DFT results

Mn-Co-Ni compound MnCoNi2 (space group F-43m, no. 216), (110) facet, 5.9 Å thick layer by GGA-PBEsol => surface energy 2.27 J m-2
wolframite-type MnWO4, (001) facet, 10.0 Å thick layer by GGA-PBEsol => calculated band-gap energy 0.88 eV
indium gallium aluminum oxide In2GaAlO6 (space group P-6m2, no. 187), Ge-on-Al substitution (Ge_Al), substituted fraction x = 1/4 by revPBE+D3(BJ) => calculated width of the largest electronic gap close to EF 1.655 eV, calculated E_gap (HOMO-LUMO) 0.000 eV
Ge4S5Se3 (space group Cm) by SevenNet-l3i5 (machine-learned potential) => Voigt–Reuss–Hill shear modulus 20.61 GPa, Young's modulus (Voigt–Reuss–Hill average) 52.70 GPa, maximum phonon frequency at Γ (simulation cell) 304.7 cm^-1
InAl2P3 (space group P3m1), neutral P vacancy (next to 3 Al and 1 In), 24-atom cell by GGA-PBE => average displacement of first-nearest-neighbor atoms away from the defect site -0.122 angstrom, maximum host-atom displacement 0.770 angstrom
MgSn2Ge3O6, freestanding sheet by HSE06 (remark: doubtful) => ionisation energy 5.96 eV
ZrGeO4 (space group Cmmm, no. 65), neutral Ge vacancy (V_Ge), 24-site supercell, all Δμ = 0 relative to the elemental phases by PET-OMat-S+D3(BJ) (machine-learned potential) => defect formation energy 10.26 eV
SrHfO3 (space group Pnma), (100) surface, 11.6 Å film by vdW-DF-C09 => ionisation energy 5.61 eV
SnGeSb2Se2Te3 (space group Cm, no. 8), (010) facet, 11.8 Å thick layer by rev-vdW-DF2 => ionisation energy 4.67 eV
Li4NI (space group R-3m), neutral Li vacancy (6-fold site), 24-atom cell, from the pure elements by SevenNet-0 (machine-learned potential) => defect formation energy 0.60 eV
hafnium titanium sulfide Hf2TiS6 (space group C2/m, no. 12), freestanding sheet, 2-layer slab by PBE+D3(BJ) => mean distance to the closest neighbouring atom 2.473 angstrom, separation of the outermost nuclei along the surface normal 8.706 angstrom, mean spacing of neighbouring layers 5.721 angstrom
Al4Te2SeS (space group P3m1, no. 156), neutral Al vacancy (V_Al) (site 1 of 4), periodic cell with 32 atoms by PBE+D3(BJ) (remark: doubtful) => total spin magnetic moment of the cell 0.426 μ_B, maximum local spin moment 0.092 μ_B